DFT results

- monoclinic HfO2, substitutional Ba on the Hf site next to an O vacancy defect, charge -1, spin 1/2, on the O site with 3 Hf at a mean 2.08 Å, about C1 symmetry, nucleus: O with 4 Hf at 2.07 to 2.25 Å, 5.52 Å from the atom with the most spin: HSE06 hybrid DFT oxygen-17 hyperfine interaction tensor eigenvalue closest to zero -6.91 MHz, oxygen-17 hyperfine interaction tensor eigenvalue with the middle absolute value -7.01 MHz, largest-magnitude principal value of the ¹⁷O hyperfine tensor -11.0 MHz, core contribution to the ¹⁷O Fermi contact term 0.83 MHz
- aqueous-phase HF attack that cleaves the Hf–O bond of the Hf-silicate model cluster Hf(OSiH3)2(OH)-OSiH3, 3 further explicit waters, etchant at 1 mol/L, a path on which the metal first binds the new group: PBE0-D3(BJ)/SMD//B3LYP-D4 (remark: this method missed its lab check; includes the metal's uptake of water; the metal may hold too few waters; forms with a further bridge, which can be much lower, were left out) ΔG(separated reactants → reactant complex) at 25 °C -45.3 kJ mol⁻¹, ΔG‡(TS1) vs. separated reactants (Hf–F formation, 25 °C) 5.1 kJ mol⁻¹, relative free energy ΔG of IM1 at 25 °C (bond still intact, new ligand other than water at the metal centre, separated reactants taken as zero) -69.9 kJ mol⁻¹, free energy at 25 °C of the second activated complex (3 hydrogen transfers) relative to the sum of the individual reactant free energies -44.2 kJ mol⁻¹, ΔG of the second intermediate vs. separated reactants (bond intact, new ligand other than H2O on the metal, 25 °C) -41.4 kJ mol⁻¹, ΔG(TS3, Hf–O cleavage) vs. separated reactants at 25 °C -5.2 kJ mol⁻¹
- F-covered Ir(100) at a coverage of 0.9 F atoms/nm², starting from the clean surface, 1.18 nm² cell: r2SCAN+rVV10 mean QTAIM (Bader) atomic charge of added F bonded to 2 Ir -0.61 e, average F–Ir distance for added F with 2 bonded Ir neighbours 2.104 angstrom
- reaction Rh(acac)(cod)* + H* → Rh(cod)* + Hacac* on Rh(111) precovered with 5.1 H per nm², 1.57 nm² cell, Hacac: acetylacetone (enol), acac: acetylacetonate, cod: 1,5-cyclooctadiene: RPBE//rev-vdW-DF2 (remark: a lower path, on which other bonds change too, may exist) reaction barrier referenced to the separately adsorbed reactants 1.12 eV
- symmetric [1-100]-tilt grain boundary on (11-21) in hcp Ti, pulled along its normal at 0 K with the lateral lattice held, 36-site bicrystal 5.1 Å across at its narrowest with boundaries 13 Å apart, 520 eV cutoff, strain counted from the clean bicrystal's length: r2SCAN meta-GGA (remark: a lower structure of the boundary may exist; the cell's two boundaries interact) interatomic distance of the Ti-Ti pair the load elongates most, at the ideal strength point 3.93 angstrom, largest inscribed-sphere radius at maximum stress, to the nearest nucleus 2.2 angstrom, maximum sideways shift between adjacent atoms at the stress peak 0.7 angstrom
- polar orthorhombic (Pca21) Hf0.25Zr0.75O2 with Ga on 12.5% of the cation sites and compensating vacancies on 3.12% of the O sites, stress-free, one quasi-random Zr21Hf7Ga4O62 cell, single domain, axis 1 the long one and 3 along the polarization as counted from fluorite: r2SCAN meta-GGA (remark: not checked against measurements; the polar phase is strongly distorted) piezoelectric coefficient e33 -1.35 C/m², piezoelectric coefficient e31 -1.22 C/m², piezoelectric coefficient e32 -1.83 C/m², piezoelectric coefficient e15 -0.13 C/m², piezoelectric coefficient e24 0.81 C/m²
- C-type Sc2O3, substitutional F on the O site next to substitutional F on the O site, in its lowest form at each charge: DD-r2SCAN (remark: the pair may not be bound; not checked against measurements) lowest eigenvalue of the elastic dipole tensor in charge state +2, with the Fermi level at the VBM (positive for lattice expansion) 1.8 eV, intermediate principal component of the defect elastic dipole in charge state +2, Fermi energy at the valence-band maximum, positive for a defect that expands the host 3.9 eV, most positive principal value of the elastic dipole tensor for charge state +2, Fermi level pinned at the VBM (positive for an expansive defect) 4.3 eV
- wurtzite InN (P63mc, No. 186), interstitial Fe atom, charge +2, 4 unpaired electrons, no free-carrier scattering, 1e20 defects/cm³: HSE06 (partly with r2SCAN force constants) + T-matrix and Boltzmann transport (remark: the same calculation in r2SCAN missed its lab check on dopants that give free carriers; the defect's scattering is probably a little low; leaves out scattering by the defect's spin or reorientation) in-plane (⊥ c) lattice thermal conductivity at 300 K 55.3 W m-1 K-1, lattice contribution to the thermal conductivity in the c direction at 300 K 56.4 W m-1 K-1
- a-Al2O3 functionalized with OH at 7.2 groups/nm², Hf atom (bonded to 4 N, and to O of the surface) of intact adsorbed Hf(NEt2)4, coverage 0.45 per nm²: r2SCAN on r2SCAN+rVV10 geometries (remark: one small patch, and a learned potential made the glass; the surface is metastable, as it has a lower form; at best metastable, as a reacted form is lower) Bader effective charge of hafnium in the ground state 2.40 e, Q_Bader of Hf (final state, incl. core-hole charge) 2.39 e, screening electrons gained by the adsorbate with the core hole (Bader count, which overstates charge transfer) 0.12
- the gas-phase dissociative electron attachment e⁻ + Ru(vtms)(CO)3 → Ru(vtms)(CO)2⁻ + CO, vtms: vinyltrimethylsilane: ωB97M-V//ωB97X-D3(BJ) (remark: not checked against measurements) Eth (thermochemical, 0 K) -0.16 eV
- InP (F-43m, No. 216), ordered alloy with C substituting for 1 of 8 P atoms, neutral In8P7C cell of symmetry F-43m, in shear on (111) along [11-2], other stresses relaxed: RPBE τ_true(γ = 1.4%) 0.29 GPa, τ_true(γ = 3.5%) 0.70 GPa, τ_true(γ = 7%) 1.35 GPa, τ_true(γ = 10.5%) 1.95 GPa, τ_true(γ = 14%) 2.47 GPa, τ_true(γ = 17.5%) 2.92 GPa
- single Cu adatom on a single pseudomorphic layer of Ru on Pt(111): DFT (PBEsol) (remark: the same calculation in r2SCAN+rVV10 missed its lab check on metal adatoms; the added element's arrangement is assumed) energy of adsorption from the free atom (negative for stable adsorption) -3.960 eV